First-principles data

Crystal; Symmetry; Functional; Result
ScRhPtSn; I-4m2, #119; OFR2; ΔH_f -0.88 eV/atom
BaAgI3; C2/m; PET-OMat-S (machine-learned potential); cell volume per atom 42.8 A^3/atom
NbSi; Pm-3m, #221; r2SCAN meta-GGA; ΔH_f -0.15 eV/atom
NiCuC4N4; Cmcm, #63; rVV10; cell volume per atom 15.2 A^3/atom